Computed values

When an O atom (neighbours Ga at 1.85 Å (which has 4 O), Ga at 1.90 Å (4 O), In at 2.20 Å (4 O); 2.97 Å from the defect) at an O vacancy (charge +1; the missing O was bonded to 1 In and 3 Zn; nearest metals Zn at 1.9 Å, Zn at 2.0 Å, In at 2.2 Å, Zn at 2.4 Å and Ga at 3.4 Å) in amorphous InGaZnO4 (a-InGaZnO4) is calculated with HSE06 on r2SCAN geometries (remark: not checked against measurements; a learned potential made the glass; it may ionize in a larger cell; this form is never the stable one in HSE06), the oxygen-17 isotropic hyperfine coupling (HFC) is -119 MHz, the smallest-magnitude ¹⁷O A-tensor principal component is -107 MHz, the intermediate-magnitude principal value of the ¹⁷O hyperfine tensor is -108 MHz and the ¹⁷O hyperfine tensor eigenvalue of greatest magnitude is -141 MHz.